Relaxed structures from a DFT study of the aqueous cleavage of the Si-Si bond of SiF2-Si on an edge of a ten-atom cage cut from silicon and capped with H, as on a (100) face (a cluster model of silicon) by water (helped by NH3); 3 further explicit waters

They can include metastable forms and fragments. Learned potentials proposed many of the starting structures.

The reactants' complex (2 F, 25 H, 1 N, 4 O and 10 Si atoms, singlet), relaxed in B3LYP-D4 in a continuum of water:
42
pbc="F F F"
F -1.501 -1.747 2.215
Si -1.749 -0.448 1.266
F -3.313 -0.136 1.703
Si -0.66 1.552 1.845
Si -2.191 3.18 1.11
Si -2.577 2.92 -1.197
Si -0.537 3.188 -2.332
Si 0.99 1.548 -1.626
Si 1.336 1.897 0.668
Si 0.065 -0.529 -2.203
Si -1.937 -0.864 -1.037
Si -3.45 0.801 -1.725
O 0.866 -1.263 0.85
N 1.56 -1 3.483
O 3.314 -1.367 -0.368
O 2.874 -3.974 -1.095
O 0.443 -3.926 0.2
H -0.469 1.638 3.321
H -1.635 4.543 1.342
H -3.471 3.074 1.862
H -3.539 3.968 -1.649
H 0.01 4.547 -2.059
H -0.767 3.076 -3.8
H 2.278 1.738 -2.355
H 1.689 3.338 0.834
H 2.464 1.105 1.214
H -0.285 -0.456 -3.652
H 1.007 -1.661 -2.036
H -2.503 -2.224 -1.27
H -4.773 0.608 -1.069
H -3.654 0.728 -3.199
H 1.126 -1.211 1.822
H 0.668 -2.213 0.679
H 0.74 -0.967 4.093
H 2.152 -1.758 3.83
H 2.077 -0.131 3.64
H 2.444 -1.245 0.094
H 3.985 -1.25 0.321
H 2.817 -4.01 -2.062
H 3.118 -3.037 -0.886
H 1.269 -4.024 -0.334
H -0.282 -4.012 -0.436

The products' complex (2 F, 25 H, 1 N, 4 O and 10 Si atoms, singlet), relaxed in B3LYP-D4 in a continuum of water:
42
pbc="F F F"
F -0.439 -2.321 -1.346
Si 0.89 -1.466 -1.766
F 1.62 -2.538 -2.763
Si 2.266 -1.374 0.128
Si 2.455 0.703 1.218
Si 0.904 1.186 2.921
Si 0.535 -0.699 4.269
Si -0.232 -2.464 2.926
Si 1.572 -3.097 1.565
Si -2.194 -1.827 1.796
Si -2.057 0.25 0.707
Si -1.182 1.9 2.118
O -2.02 0.108 -3.451
N 0.276 2.465 -1.894
O 1.494 0.59 -4.943
O 0.51 -0.15 -2.544
O -2.488 2.629 -2.518
H 3.639 -1.703 -0.36
H 2.452 1.798 0.209
H 3.801 0.703 1.861
H 1.502 2.278 3.746
H 1.796 -1.107 4.95
H -0.466 -0.364 5.32
H -0.578 -3.628 3.796
H 1.232 -4.299 0.754
H 2.693 -3.469 2.475
H -2.608 -2.889 0.839
H -3.262 -1.719 2.831
H -3.398 0.633 0.184
H -2.084 2.136 3.279
H -1.041 3.183 1.374
H -2.438 1.693 -2.844
H -2.549 -0.576 -3.014
H 0.844 3.025 -2.537
H -1.128 0.159 -0.442
H 0.531 2.706 -0.932
H -0.737 2.666 -2.051
H 1.167 0.289 -4.055
H -1.092 -0.034 -3.117
H 0.44 1.432 -2.074
H -3.085 2.601 -1.755
H 2.459 0.594 -4.86

An intermediate (2 F, 25 H, 1 N, 4 O and 10 Si atoms, singlet), relaxed in B3LYP-D4 in a continuum of water:
42
pbc="F F F"
F -1.468 0.948 1.416
Si 0.174 0.191 1.325
F 1.74 -0.632 1.343
Si 1.173 2.315 1.116
Si -0.327 3.734 0.005
Si -0.932 2.791 -2.061
Si 1.019 2.611 -3.357
Si 2.552 1.189 -2.288
Si 3.103 2.121 -0.203
Si 1.55 -0.925 -2.082
Si -0.382 -0.782 -0.757
Si -1.876 0.646 -1.868
O -3.617 -0.711 1.524
N -0.374 -3.338 2.651
O 2.059 -3.339 1.153
O -0.133 -0.523 2.836
O -2.852 -3.345 1.284
H 1.537 2.905 2.441
H -1.54 3.989 0.832
H 0.294 5.062 -0.276
H -1.892 3.697 -2.761
H 0.687 2.071 -4.707
H 1.625 3.959 -3.553
H 3.782 1.08 -3.129
H 3.726 3.454 -0.448
H 4.13 1.278 0.473
H 1.217 -1.405 -3.456
H 2.524 -1.897 -1.51
H -0.982 -2.145 -0.638
H -2.156 0.159 -3.251
H -3.186 0.724 -1.164
H -2.865 -0.08 1.476
H -4.186 -0.465 0.778
H 0.439 -3.579 2.048
H -1.274 -3.444 2.128
H -0.379 -3.929 3.488
H 2.033 -2.358 1.164
H 2.095 -3.574 0.214
H -0.968 -0.225 3.226
H -0.271 -2.335 2.912
H -3.119 -2.393 1.337
H -2.681 -3.497 0.342

An intermediate (2 F, 25 H, 1 N, 4 O and 10 Si atoms, singlet), relaxed in B3LYP-D4 in a continuum of water:
42
pbc="F F F"
F 1.786 1.692 -1.422
Si 0.609 0.671 -0.85
F -0.524 1.524 -1.901
Si -0.757 1.067 1.036
Si -0.462 -0.681 2.571
Si -0.876 -2.744 1.525
Si -3.104 -2.742 0.779
Si -3.43 -1.014 -0.778
Si -2.983 1.027 0.297
Si -2.014 -1.412 -2.611
Si 0.22 -1.399 -1.898
Si 0.505 -3.127 -0.336
O -0.362 4.156 -1.068
N 3.957 -1.124 -0.933
O 1.836 4.189 0.649
O 1.954 -0.071 0.264
O 2.718 1.903 1.866
H -0.482 2.37 1.706
H 0.904 -0.66 3.161
H -1.43 -0.548 3.699
H -0.694 -3.85 2.511
H -4.023 -2.559 1.938
H -3.427 -4.056 0.153
H -4.851 -1.037 -1.237
H -3.264 2.168 -0.616
H -3.922 1.145 1.451
H -2.371 -2.741 -3.187
H -2.241 -0.394 -3.674
H 1.132 -1.607 -3.062
H 1.928 -3.245 0.083
H 0.112 -4.434 -0.938
H -0.505 3.272 -1.464
H -1.189 4.355 -0.603
H 4.315 -1.935 -0.422
H 4.733 -0.465 -1.036
H 3.714 -1.448 -1.873
H 1.662 4.914 1.268
H 1.036 4.15 0.07
H 2.301 0.612 0.911
H 2.816 -0.509 -0.237
H 2.306 1.845 2.741
H 2.366 2.739 1.464

An intermediate (2 F, 25 H, 1 N, 4 O and 10 Si atoms, singlet), relaxed in B3LYP-D4 in a continuum of water:
42
pbc="F F F"
F -3.6 2.171 -0.436
Si -2.839 0.752 -0.278
F -4.007 -0.216 0.287
Si -2.032 0.012 -2.332
Si -2.003 -2.342 -2.428
Si 0.09 -3.335 -2.067
Si 1.639 -2.198 -3.413
Si 1.956 -0.048 -2.529
Si -0.033 1.168 -2.817
Si 2.552 -0.228 -0.265
Si 0.71 -1.004 0.971
Si 0.699 -3.226 0.199
O -1.744 0.992 0.901
N 0.738 1.07 4.165
O -0.316 3.431 0.89
O -2.015 1.411 3.649
O 1.924 2.817 2.331
H -3.075 0.482 -3.292
H -2.483 -2.692 -3.796
H -3.018 -2.852 -1.463
H -0.03 -4.748 -2.542
H 1.162 -2.135 -4.825
H 2.939 -2.929 -3.418
H 2.996 0.665 -3.333
H -0.02 2.415 -2
H -0.14 1.584 -4.244
H 3.816 -1.031 -0.234
H 2.973 1.148 0.159
H 1.391 -1.234 2.312
H 1.985 -3.985 0.314
H -0.307 -4.065 0.925
H -0.945 0.314 0.936
H -0.833 2.597 0.889
H 1.023 0.105 3.959
H -0.298 1.161 4.035
H 1.229 1.721 3.5
H -0.106 3.586 -0.044
H 0.991 1.299 5.131
H -2.034 1.261 2.679
H -2.585 0.721 4.021
H 1.145 3.064 1.77
H 2.507 2.321 1.733
